{"compound": "slab model of the orthorhombic Pca21 ZrO2 (110) surface (free-standing, 16 cation layers)", "system": "polar axis c, bare", "method": "one-shot HSE06 on r2SCAN+rVV10 orbitals and geometries", "remark": "this method missed its lab check; the k-mesh can miss a band edge", "bulk-referenced ionization potential (average of the two surfaces) [eV]": 6.85}
{"compound": "isolated slab with 2 metal-atom layers built from bulk P21/c HfO2 in the (001) orientation", "system": "bare", "method": "r2SCAN+rVV10", "remark": "not checked against measurements; it may have no barrier to the lower form; only metastable; the k-mesh can miss a band edge", "IP (surface with the higher vacuum level) [eV]": 7.23, "ionization energy of the surface with the lower vacuum level [eV]": 7.21, "electron affinity (EA) at the higher-vacuum-level face [eV]": 3.34, "electron affinity (EA) on the lower-vacuum-level side [eV]": 3.32, "theoretical band gap (counting any surface states) [eV]": 3.89}